Simulation summary

Within DFT (LDA), BaAgC2 (#123) is found to have an electronic DOS in a window of about ±0.2 eV centered on the Fermi energy of 0.921 states/eV per atom. Within DFT (LDA), Mo2RuNi (Cmmm) is found to have an electronic DOS in a window of about ±0.2 eV centered on the Fermi energy of 0.795 states/eV per atom and a mean Fermi speed of 4.223 10⁵ m/s. Within AM05+SOC, TiMo3 (P4/mmm) is found to have an electronic DOS in a window of about ±0.2 eV centered on the Fermi energy of 0.821 states/eV per atom. Within r²SCAN+rVV10, Fe6SnGe (P4/mmm) (on the lattice of Fe6AlGe) is found to have an electronic DOS in a window of about ±0.2 eV centered on the Fermi energy of 0.459 states/eV per atom, a DOS spin polarization near E_F of -4.45 % and a max. atomic spin moment m_s of 2.632 μB. Pt2B3 (#194) was studied in DFT-r2SCAN, where its electronic DOS in a window of about ±0.2 eV centered on the Fermi energy equals 0.268 states/eV per atom. InLaCuGa2 (I-4m2) was studied in LAK, where its electronic DOS in a window of about ±0.2 eV centered on the Fermi energy equals 0.245 states/eV per atom. Within DFT-HSE06, Sc2HfS4 (#65) is found to have an electronic DOS in a window of about ±0.2 eV centered on the Fermi energy of 0.317 states/eV per atom, a G_VRH of 55.71 GPa, a Hill-averaged Young's modulus of 135.8 GPa, a Poisson's ratio (Voigt–Reuss–Hill average) of 0.218, a polycrystalline longitudinal sound velocity of 5.662 km s⁻¹ and a polycrystalline shear wave velocity of 3.398 km s⁻¹. Within HSE12, VS (#187) is found to have an electronic DOS in a window of about ±0.2 eV centered on the Fermi energy of 0.409 states/eV per atom and a mean Fermi speed of 7.371 10⁵ m/s. WIr3 (Pm-3m) was studied in DFT-r2SCAN, where its electronic DOS in a window of about ±0.2 eV centered on the Fermi energy equals 0.663 states/eV per atom, its mean Fermi speed equals 4.715 10⁵ m/s, its G_VRH equals 224.1 GPa, its Hill-averaged Young's modulus equals 561.1 GPa, its C11 equals 617.4 GPa and its C12 equals 256.9 GPa. Within DFT-PBEsol, WMoSi2 (Imm2) (on the lattice of WTiSi2) is found to have an electronic DOS in a window of about ±0.2 eV centered on the Fermi energy of 0.774 states/eV per atom, a mean Fermi speed of 4.980 10⁵ m/s, an unscreened plasma energy averaged over polarisation directions of 6.499 eV and a direction-averaged ρλ of 6.719 10⁻¹⁶ Ω m². Zr2TiSSe5 (#8) (1 GPa) was studied in rVV10, where its electronic DOS in a window of about ±0.2 eV centered on the Fermi energy equals 0.146 states/eV per atom. Within DFT (LDA), Bi3Sb2Te (#164) is found to have an electronic DOS in a window of about ±0.2 eV centered on the Fermi energy of 0.564 states/eV per atom. ZrIr2In (#225) was studied in HSEsol, where its electronic DOS in a window of about ±0.2 eV centered on the Fermi energy equals 0.694 states/eV per atom. VTa3 (#123) (at the lattice parameters of VW3) was studied in BLYP, where its electronic DOS in a window of about ±0.2 eV centered on the Fermi energy equals 1.498 states/eV per atom and its mean Fermi speed equals 4.538 10⁵ m/s. Within rSCAN, Al3BN2Sb2 (#8) is found to have an electronic DOS in a window of about ±0.2 eV centered on the Fermi energy of 0.207 states/eV per atom. Within r²SCAN-L, Ti3Sn (#221) is found to have an electronic DOS in a window of about ±0.2 eV centered on the Fermi energy of 1.370 states/eV per atom and a mean Fermi speed of 1.782 10⁵ m/s. WVC2 (#25) was studied in DFT (LDA), where its electronic DOS in a window of about ±0.2 eV centered on the Fermi energy equals 0.719 states/eV per atom and its mean Fermi speed equals 3.109 10⁵ m/s. TiCu3 (Pmmn) (-2% uniaxial strain along [010]) was studied in AM05, where its electronic DOS in a window of about ±0.2 eV centered on the Fermi energy equals 0.676 states/eV per atom. Within N12-SX, TiZr3 (P4/mmm) (on the lattice of TiTa3) is found to have an electronic DOS in a window of about ±0.2 eV centered on the Fermi energy of 1.067 states/eV per atom and a mean Fermi speed of 4.866 10⁵ m/s. Hf3SSe2Te3 (#156) (under biaxial strain of -4.5% in the (0001) plane) was studied in rVV10, where its electronic DOS in a window of about ±0.2 eV centered on the Fermi energy equals 0.290 states/eV per atom, its E_strain equals 41.69 meV/atom and its average in-plane normal stress (+ tensile, − compressive) equals -5.473 GPa. NbB4 (#194) was studied in DFT (LDA), where its electronic DOS in a window of about ±0.2 eV centered on the Fermi energy equals 0.303 states/eV per atom. VMo3 (#225) was studied in DFT-PBEsol, where its electronic DOS in a window of about ±0.2 eV centered on the Fermi energy equals 0.527 states/eV per atom, its mean Fermi speed equals 6.333 10⁵ m/s, its G_VRH equals 113.4 GPa, its Hill-averaged Young's modulus equals 297.5 GPa, its C11 equals 471.2 GPa and its C12 equals 159.2 GPa. Within HISS, Y2ZnIn (#123) (uniaxial [001] strain of -2.4%) is found to have an electronic DOS in a window of about ±0.2 eV centered on the Fermi energy of 0.477 states/eV per atom, a mean Fermi speed of 5.021 10⁵ m/s, an E_strain of 3.437 meV/atom and a tension-positive uniaxial stress of -1.905 GPa. Within DFT-HSE06, MoNiSi (#74) is found to have an electronic DOS in a window of about ±0.2 eV centered on the Fermi energy of 0.372 states/eV per atom. Within DFT-r2SCAN, MoRuAg (#107) is found to have an electronic DOS in a window of about ±0.2 eV centered on the Fermi energy of 0.742 states/eV per atom and a mean Fermi speed of 4.176 10⁵ m/s. Within DFT (LDA), ScZn2 (#191) (under biaxial strain of -2% in the (0001) plane) is found to have an electronic DOS in a window of about ±0.2 eV centered on the Fermi energy of 0.698 states/eV per atom, a mean Fermi speed of 4.568 10⁵ m/s, an E_strain of 9.742 meV/atom and an average in-plane normal stress (+ tensile, − compressive) of -5.327 GPa. Within DFT-r2SCAN, Sc3Pd2Ni (#123) is found to have an electronic DOS in a window of about ±0.2 eV centered on the Fermi energy of 0.588 states/eV per atom, an unscreened plasma energy averaged over polarisation directions of 6.202 eV, a Drude plasma frequency for light polarized in the basal plane of 6.223 eV, a Drude ħω_p (c-axis component) of 6.160 eV, a direction-averaged ρλ of 8.515 10⁻¹⁶ Ω m² and a product of resistivity and electron mean free path in the ab plane of 8.291 10⁻¹⁶ Ω m². Within DFT-HSE06, NbAl2 (P6/mmm) is found to have an electronic DOS in a window of about ±0.2 eV centered on the Fermi energy of 0.499 states/eV per atom and a mean Fermi speed of 4.599 10⁵ m/s. Ru4PtNi (#65) (at the lattice parameters of Fe4PtNi) was studied in DFT-r2SCAN, where its electronic DOS in a window of about ±0.2 eV centered on the Fermi energy equals 0.889 states/eV per atom. CrB4 (#71) (uniaxial [100] strain of -1.6%) was studied in AM05, where its electronic DOS in a window of about ±0.2 eV centered on the Fermi energy equals 0.090 states/eV per atom. Nb2TiMo (#12) was studied in SG4, where its electronic DOS in a window of about ±0.2 eV centered on the Fermi energy equals 1.305 states/eV per atom and its mean Fermi speed equals 4.353 10⁵ m/s. Within mBEEF, HfOsCoGa (#216) is found to have an electronic DOS in a window of about ±0.2 eV centered on the Fermi energy of 0.206 states/eV per atom and a mean Fermi speed of 1.962 10⁵ m/s.